Simulation summary

gaseous Sc(vinyl)3, name: trivinylscandium; ωB97M-V//ωB97X-D3(BJ); Sc 3d share of the extra electron's orbital in the rearranged anion: 55 %; Sc 4s share of the extra electron's orbital in the rearranged anion: 26 %; share of the extra electron's orbital in the rearranged anion that lies outside the free atoms' occupied shells: 16 %; root-mean-square radius of the extra electron's orbital in the rearranged anion: 2.0 Å